Task: estimate the r²SCAN result for Ca2PbSi3O9 [#2].
Answer: electron effective mass at 9° from the b axis 0.63 m_e, electron effective mass at 19° from the a axis 1.8 m_e and electron effective mass at 7° from c* 4.3 m_e

Q: What does r²SCAN give for BaPdF4 [#70]?
A: The electron effective mass m_e* along the c direction is 4.7 m_e, the effective mass of electrons along the crystallographic a axis is 8.5 m_e and the effective electron mass in the b direction is 12 m_e.